{"formula": "Y3SbO7", "sg": "#63", "case": "Ir on the Sb site, substitution level 1/4", "xc": "HSE06", "cell parameter a [Å]": 7.405, "length of lattice vector b [Å]": 10.46, "cell length c [Å]": 7.417, "average distance from the dopant site to its 6 nearest neighbors [Å]": 1.951, "volume change per atom [%]": -0.531}
{"formula": "(100) HfSbTe surface", "sg": "#71", "case": "thickness t = 7.7 Å", "xc": "TM", "remark": "doubtful: it includes the strain energy of another functional's geometry", "E_surf [J m-2]": 1.30}
{"formula": "(110) AlCuIrHf surface", "sg": "#216", "case": "thickness t = 11.0 Å", "xc": "LDA", "remark": "doubtful: it includes the strain energy of another functional's geometry", "E_surf [J m-2]": 1.98}
{"formula": "NbTa3TiC5", "sg": "#8", "xc": "r²SCAN", "DOS near EF (about ±0.4 eV) [states/eV per atom]": 0.285}